Sc2MnCo3 (R-3m) (transition: Curie) was studied in PBE force theorem, Monte Carlo, where its force-theorem Curie point equals 755 K.

rock-salt NaF (Fm-3m) was studied in HSE06 hybrid DFT, where its net magnetic moment μ equals 0.0 μB per atom.

TaVW2 (Immm) was studied in r2SCAN meta-GGA, where its ΔEf equals -0.1 eV per atom.

GdOF (Pnma) was studied in HSE06 hybrid DFT, where its largest local moment equals 6.87 μ_B, its Js equals 0.00 T and its energetic preference for ferromagnetism over the lowest-lying alternative ordering equals -1 meV per magnetic atom.

Within r2SCAN+rVV10, Be2VN3 (P-3m1) is found to have a density ρ of 3.84 g cm⁻³, a decomposition energy ΔEd (compound minus competing phases) of 159 meV atom⁻¹, an atomization energy per atom of 5.54 eV per atom and a density of states at the Fermi level of 0.07 per eV per atom.

Within PBEsol, harmonic, Ra2AcNbO6 (C2/m) is found to have a lowest Γ-point optical phonon frequency (PBEsol, negative if imaginary) of 56 cm⁻¹, a PBEsol maximum zone-center phonon frequency without the nonanalytic term of 741 cm⁻¹, a min ωph(q) over cell-doubling q (PBEsol, < 0 if imaginary) of 19 cm⁻¹, a largest imaginary phonon frequency from PBEsol (shown as negative, 0 if none) of 0 cm⁻¹, a maximum lattice vibrational frequency at the PBEsol level of 743 cm⁻¹ and an average phonon wavenumber in GGA-PBEsol of 242 cm⁻¹.

Within r2SCAN meta-GGA, BaO2H2(O2) (P-1) is found to have a net magnetic moment μ of 0.0 μB per atom.

Hg4CdO5 (Imm2) was studied in HSE06+D3, where its ΔEf equals -0.4 eV per atom.

Within r2SCAN+rVV10, ThNI (Pmmn) is found to have a ΔEf of -1.9 eV per atom.

Within r2SCAN meta-GGA, V2BeB2 (P4/mbm) is found to have a ΔEf of -0.6 eV per atom.

RbK5S3 (Imm2) was studied in HISS, where its band gap calculated with HISS equals 3.69 eV and its theoretical excess of the smallest direct bandgap over the fundamental bandgap at the HISS level equals 0.05 eV.

ThMn2Ni2Cu (P6/mmm) was studied in GGA-PBE, where its net magnetic moment μ equals 1.1 μB per atom.